compound	symmetry	theory	result
KWOF$_{2}$	I2$_{1}$2$_{1}$2$_{1}$	r2SCAN+rVV10	mass density 6.54 g cm⁻³; cohesion energy 4.91 eV/atom
CaCuF$_{4}$ (calcium copper fluoride)	I4/mcm	r²SCAN	transport spin polarization for the optimal current direction 0.0 %; largest altermagnetic band splitting 0.00 eV; avg. altermagnetic splitting ΔE$_{avg}$ 0.000 eV; energy by which the lowest altermagnetic ordering is favored over its best non-AM competitor -1.8 meV per magnetic atom